First-principles data

compound	space group	method	remark	mixing energy relative to Al$_3$PAs$_2$ and Al$_3$SbAs$_2$ in the Imm2 structure [meV per atom]
Al6SbPAs4	Cm	DFT-LDA	doubtful: it includes the strain energy of another functional's geometry	8.668